[HSE] 4H-SiC, interstitial Ti atom, 4H polytype, charge +2, spin 1, about C3v symmetry, nucleus: C with 4 Si at 1.87 to 2.05 Å and 1 Ti at 2.09 Å, 2.09 Å from the atom with the most spin, mean of 3 alike: smallest-magnitude principal component of the carbon-13 HFC tensor = 0.51 MHz, ¹³C hyperfine tensor eigenvalue with the second-largest absolute value = -1.68 MHz, A(¹³C) principal value (largest in magnitude) = -4.81 MHz, part of the ¹³C hyperfine constant a_iso due to core-electron spin polarization = -4.36 MHz
[HSE] m-HfO2, C replacing O neighboring Si replacing Hf, charge +1, spin 1/2, on the O site with 4 Hf at a mean 2.20 Å, about C1 symmetry, nucleus: C with 1 O at 1.44 Å, 1 Si at 1.85 Å and 2 Hf at 2.37 to 2.75 Å, part of the defect and with the most spin (remark: this charge is never the stable one): smallest-magnitude principal component of the carbon-13 HFC tensor = 30.4 MHz, ¹³C hyperfine tensor eigenvalue with the second-largest absolute value = 35.3 MHz, A(¹³C) principal value (largest in magnitude) = 240 MHz, part of the ¹³C hyperfine constant a_iso due to core-electron spin polarization = -79.3 MHz
[HSE] C (space group No. 227), Mg on a lattice site, charge 0, spin 1, about C3v symmetry, nucleus: C with 4 C at 1.53 to 1.55 Å, 2.3 Å from the atom with the most spin, mean of 9 alike: smallest-magnitude principal component of the carbon-13 HFC tensor = 10.7 MHz, ¹³C hyperfine tensor eigenvalue with the second-largest absolute value = 10.8 MHz, A(¹³C) principal value (largest in magnitude) = 18.2 MHz, part of the ¹³C hyperfine constant a_iso due to core-electron spin polarization = -2.33 MHz
[HSE] beta-Si3N4 (space group No. 176), C replacing N neighboring an interstitial H atom, charge -1, spin 1/2, on the N site with 3 Si at a mean 1.74 Å, about Cs symmetry, nucleus: C with 1 H at 1.11 Å and 3 Si at 1.82 Å, part of the defect, 3.66 Å from the atom with the most spin (remark: this charge is never the stable one): smallest-magnitude principal component of the carbon-13 HFC tensor = -0.57 MHz, ¹³C hyperfine tensor eigenvalue with the second-largest absolute value = 0.58 MHz, A(¹³C) principal value (largest in magnitude) = -0.66 MHz, part of the ¹³C hyperfine constant a_iso due to core-electron spin polarization = 0.50 MHz